Simulation summary

With DFT (r2SCAN), we obtain for Ti-site Al at the (131) twin boundary in the C54 phase of TiSi2 (on the Ti site 1.0 Å from the boundary plane, 1 solute atom per 0.73 nm², a < b < c setting) (remark: not checked against measurements) a segregation energy from a substitutional site in bulk TiSi2 (negative if bound) of -0.56 eV.